Calculated properties

At the optB86b-vdW level, 5-layer WSe2 with stacking sequence (AbA)(BcB)(CbC)(BcB)(AbA) (sites lettered from the bottom, anions in capitals) (remark: not checked against measurements; sensitive to the choice of valence shells) shows an interlayer binding energy per unit area per interface of 25.13 meV/Å^2.
At the optB86b-vdW level, parallel-stacked 4-layer MoSe2 with an AbA BcB AbA BcB sequence (sites lettered from the bottom, anions in capitals) (remark: not checked against measurements; sensitive to the choice of valence shells) shows an interlayer binding energy per unit area per interface of 24.97 meV/Å^2.
At the optB86b-vdW level, a 4-layer stack of BN in Ab Bc Cb Ac stacking (sites lettered from the bottom, anions in capitals) (remark: not checked against measurements; this method probably binds layers somewhat too strongly) shows an interlayer binding energy per unit area per interface of 25.24 meV/Å^2.
At the r2SCAN+rVV10 level, a 5-layer stack of H-MoTe2 in AbA BcB AbA CaC AbA stacking (sites lettered from the bottom, anions in capitals) (remark: not checked against measurements) shows an interlayer binding energy per unit area per interface of 21.64 meV/Å^2, a change in electrostatic potential from the bottom vacuum to the top vacuum of 2.1 mV and an out-of-plane polarization P_2D (positive upward) of 0.019 pC/m.
According to rev-vdW-DF2, a stack of α-In2Se3-type In2S3 (fourfold side down), α-In2Se3-type In2S3 (fourfold side up) and α-In2Se3-type In2S3 (fourfold side down) (bottom to top) in AbBcA BaCcB CaAbC stacking (sites lettered from the bottom, anions in capitals) (remark: not checked against measurements; this method probably binds layers somewhat too strongly) has an interlayer binding energy per unit area per interface of 16.19 meV/Å^2.
At the rev-vdW-DF2 level, PtSSe(Se-Pt-S)/PtSe2 on sliding AbC AcB → AbC BaC, PtSSe on top and its atoms listed from the bottom (sites lettered from the bottom, anions in capitals, strained to a common lattice) (remark: not checked against measurements; sensitive to the choice of valence shells) shows an areal interlayer binding energy of the AbC BaC stacked bilayer of 21.31 meV/Å^2, a sliding barrier per cell (AbC BaC start) of 28.76 meV per unit cell, an E_b per area for sliding from AbC BaC stacking order of 2.467 meV/Å^2, a sliding barrier per cell (AbC AcB start) of 26.50 meV per unit cell and a peak interlayer shear stress out of AbC BaC stacking of 589 MPa.
At the optB86b-vdW level, an 8-layer MoS2 slab with the stacking sequence AbA BcB CaC AbA BcB CaC AbA BcB (sites lettered from the bottom, anions in capitals) (remark: not checked against measurements; this method probably binds layers somewhat too strongly) shows an interlayer binding energy per unit area per interface of 25.25 meV/Å^2.